TASK predicts that Cs3TaO2S2 [Imm2, no. 44] (0.5 GPa) has a calculated Eg^dir of 5.080 eV.

DFT-PBEsol predicts that Cs2KRbAg2Sb2 [Pm, no. 6] (remark: doubtful) has an ε∞ (isotropic average) of 7.223 and a static refractive index n(0) averaged over directions of 2.688.

hybrid DFT (HSE06) gives ZnHfN2 [R-3m, no. 166] a formation energy per atom of -1.05 eV atom⁻¹.

DFT-PBEsol predicts that CaGa2Si2 [P-3m1, no. 164] has a min. optical phonon freq. at Γ (imag. as negative) of 47.67 cm⁻¹.